Calculated properties

| Formula | Symmetry | System | Method | Remark | Result | observed |
|---|---|---|---|---|---|---|
| rhombohedral Ca$_{3}$V$_{2}$O$_{8}$ (calcium orthovanadate) | R$\bar{3}$m | - | MN12-SX | - | onset of the high-absorption region (α ≥ 10/μm) 5.727 eV; reflectivity R(λ = 589 nm) 10.89 %; index of refraction at 589 nm 1.985; imaginary refractive index (589 nm) 0.000; index of refraction at 193 nm 2.076; imaginary refractive index (193 nm) 1.147 | Ca3V2O8 (R3c): refractive index = 1.89 (single crystal) |
| triclinic ordered Ga$_{0.75}$Al$_{0.25}$P$_{0.5}$Sb$_{0.25}$As$_{0.25}$ | P1 | - | PBEsol+D3(BJ) | doubtful: it includes the strain energy of another functional's geometry | energy of mixing ΔE$_{mix}$ (reference states: Ga$_{3}$AlP$_{2}$Sb$_{2}$ and Ga$_{3}$AlP$_{2}$As$_{2}$, both in space group Pm) 9.847 meV per atom | - |
| orthorhombic ordered CaNbSn$_{0.75}$Ge$_{0.25}$ | Amm2 | - | HSE06 hybrid DFT | doubtful: it includes the strain energy of another functional's geometry | ΔH$_{f}$ -0.35 eV/atom | - |
| monoclinic ordered Hf$_{0.75}$Ti$_{0.25}$Se$_{2}$ | P2/m | As on the Se site (As$_{Se}$) (site 3 of 4), 12.5% As | r²SCAN-L | - | electronic density of states near the Fermi level (within about 0.4 eV) 0.265 states/eV per atom | - |
| cubic TaPdCu$_{4}$ | F$\bar{4}$3m | W on the Ta site (W$_{Ta}$), 1 in 4 | HSE06 hybrid DFT | doubtful: the average over energy may be far from the value at the Fermi level itself, and can even change the other way | electronic density of states near the Fermi level (within about 0.4 eV) 0.375 states/eV per atom | - |
| orthorhombic NbTi$_{5}$Si$_{6}$ | Immm | neutral C interstitial (C$_{i}$), 24-atom cell | HSEsol | - | electronic density of states near the Fermi level (within about 0.4 eV) 0.416 states/eV per atom | - |
| NiAuIn$_{2}$ | - | slab cut parallel to the (11$\bar{2}$0) plane, about 8 Å thick, with Ag for the outermost In | MGGAC | - | electronic density of states near the Fermi level (within about 0.2 eV) 0.392 states/eV per atom | - |
| TiV2Co9 | P4/mmm | Mo substituting for V, 1 in 8 | r2SCAN meta-GGA | - | electronic density of states near the Fermi level (within about 0.4 eV) 0.870 states/eV per atom | - |
| Y2Co3Ge | R-3m | Sc substituting for Y, 1 in 8 | HSE06 hybrid DFT | - | energy of substitution -0.37 eV | - |
| monoclinic Ag$_{5}$Al$_{7}$ | Pm | neutral missing Al atom (V$_{Al}$) (site 1 of 5), 24-atom cell | DFT-LDA | - | electronic density of states near the Fermi level (within about 0.4 eV) 0.321 states/eV per atom | - |
| scheelite erbium orthovanadate | - | - | HISS | - | maximum spin magnetic moment on a single atom 2.974 Bohr magnetons | - |
| Sn2GeS3Se3 | P3m1 | Cl substituting for Se (site 2 of 3), 1 in 12 | SevenNet-l3i5+D3(BJ) (machine-learned potential) | - | energy of substitution -1.14 eV | - |